First-principles data

Formula; Symmetry; System; Functional; Result
orthorhombic Cd5S3SeTe; Imm2; at 8 GPa; vdW-DF; theoretical smallest direct gap 0.877 eV
tetragonal Al2PtRh; P4/mmm; -; DFT (PBE); "N(E) within ~0.2 eV of EF 0.402 states/eV per atom; avg. Fermi velocity vF 6.106 10⁵ m/s"
orthorhombic AsGa3P2; Imm2; -; r²SCANh; theoretical bandgap energy 2.10 eV
hexagonal NiPd; P-6m2; +2.25% biaxial strain in the (10-10) plane; DFT-LDA; "N(E) within ~0.2 eV of EF 2.009 states/eV per atom; avg. Fermi velocity vF 2.161 10⁵ m/s; spin polarization around the Fermi energy -77.50 %; maximum local spin moment 0.791 μB"